formula, system, functional, remark, reaction energy of the ligand's uptake [eV]
"fluorinated MgO(111), with 13.1 F per nm²", "reaction MgCl* + F* + SiCl4(g) → MgCl2* + SiFCl3(g) at a top Mg atom (originally bonded to 3 O and 3 F), 1.22 nm² cell", ωB97M-V//r2SCAN+rVV10, not checked against measurements; a state may be metastable, 0.28
(10-14) MnCl2 surface, "reaction MnI* + Cl* + HI(g) → MnI2* + HCl(g) at a top Mn atom (originally bonded to 5 Cl), in-plane supercell area: 1.58 nm2", ωB97M-V//r2SCAN+rVV10, not checked against measurements, -0.11
fluorinated (-111) surface of monoclinic ZrO2 with 18.0 F atoms per nm², "reaction ZrI2* + F* + HI(g) → ZrI3* + HF(g) at a top Zr atom (originally bonded to 6 F; already out on the surface, 6.4 Å from its lattice site), reconstructed surface, 1.33 nm² cell", HSE06-D3(BJ)//r2SCAN+rVV10, "not checked against measurements; a state may be metastable; the surface has many rebuilt forms, and lower ones may exist; the surface is metastable, as it has a lower form", 0.13
SrF2(111), "reaction Sr* + F* + Hdmae(g) → Sr(dmae)* + HF(g) (dmae = 2-dimethylaminoethoxide) at a top Sr atom (originally bonded to 7 F), 1.29 nm² cell", rev-vdW-DF2//r2SCAN+rVV10, not checked against measurements, 0.39
ZnF2(110) with one added ZnF2 unit, "reaction Zn* + F* + H(Me2amd)(g) → Zn(Me2amd)* + HF(g) (Me2amd = N,N'-dimethylacetamidinate) at the added Zn atom (originally bonded to 5 F), in-plane supercell area: 1.65 nm2", r2SCAN+rVV10, not checked against measurements, -0.57
fluorinated α-Al2O3(0001) with 10.2 F/nm², "reaction AlI* + F* + SiI4(g) → AlI2* + SiFI3(g) at a top Al atom (originally bonded to 3 F and 3 O), reconstructed surface, 1.37 nm² cell", ωB97M-V//r2SCAN+rVV10, "not checked against measurements; a state may be metastable; the surface has many rebuilt forms, and lower ones may exist", 0.05
HfOF2 in the amorphous phase, "reaction Hf(acac)3* + F* + Hacac(g) → Hf(acac)4* + HF(g) at a top Hf atom (originally bonded to 6 F), in-plane supercell area: 1.39 nm2", RPBE//r2SCAN+rVV10, not checked against measurements; a state may be metastable; crowded by its periodic images; one site of one small amorphous model, 2.52
"fluorinated rutile SnO2(110), with 9.3 F per nm²", "reaction Sn(HCOO)2* + F* + HCOOH(g) → Sn(HCOO)3* + HF(g) at a top Sn atom (originally bonded to 5 O and 1 F), 1.29 nm² cell", rev-vdW-DF2//r2SCAN+rVV10, not checked against measurements; a state may be metastable; sensitive to the slab's thickness, 0.05
fivefold site of GaF3(01-12), "reaction Ga(dmae)* + F* + Hdmae(g) → Ga(dmae)2* + HF(g) (dmae = 2-dimethylaminoethoxide) at a top Ga atom (originally bonded to 5 F), in-plane supercell area: 2.01 nm2", rev-vdW-DF2//r2SCAN+rVV10, not checked against measurements; a state may be metastable, -0.93
β-ZrF4(100) with one added ZrF4 unit, "reaction Zr(acnac)2* + F* + Hacnac(g) → Zr(acnac)3* + HF(g) (acnac = 4-iminopent-2-en-2-olate) at the added Zr atom (originally bonded to 6 F), 1.54 nm² cell", r2SCAN+rVV10, not checked against measurements; a state may be metastable, 0.35
ScF3(100) at its fivefold site, "reaction Sc(OH)* + F* + H2O(g) → Sc(OH)2* + HF(g) at a top Sc atom (originally bonded to 5 F), 1.62 nm² cell", ωB97M-V//r2SCAN+rVV10, not checked against measurements; includes a rearrangement of the surface, 0.52
β-ZrF4(100), "reaction Zr(tfac)3* + F* + Htfac(g) → Zr(tfac)4* + HF(g) (tfac = trifluoroacetylacetonate) at a top Zr atom (originally bonded to 6 F), 1.54 nm² cell", rev-vdW-DF2//r2SCAN+rVV10, not checked against measurements; a state may be metastable; crowded by its periodic images, 0.76
α-AlF3(01-12) at its sixfold-coordinated site, "reaction Al(NMe2)* + F* + Ga(NMe2)3(g) → Al(NMe2)2* + GaF(NMe2)2(g) at a top Al atom (originally bonded to 6 F), in-plane supercell area: 1.92 nm2", r2SCAN+rVV10, not checked against measurements; a state may be metastable, 0.66
bare r-TiO2(110) (r = rutile), "reaction Ti* + CH3SH(g) → Ti(SCH3)* + H* (on O) at a top Ti atom (originally bonded to 5 O), in-plane supercell area: 1.15 nm2", RPBE//r2SCAN+rVV10, not checked against measurements; sensitive to the slab's thickness, -0.16
(111)-oriented β-PbF2 surface, "reaction Pb(PMe3)* + PMe3(g) → Pb(PMe3)2* at a top Pb atom (originally bonded to 7 F), in-plane supercell area: 1.35 nm2", rev-vdW-DF2//r2SCAN+rVV10, not checked against measurements; a state may be metastable; crowded by its periodic images, 0.90
(10-10) LaCl3 surface, "reaction La(OCH3)* + Cl* + CH3OH(g) → La(OCH3)2* + HCl(g) at a top La atom (originally bonded to 8 Cl), in-plane supercell area: 1.96 nm2", ωB97M-V//r2SCAN+rVV10, not checked against measurements, 0.46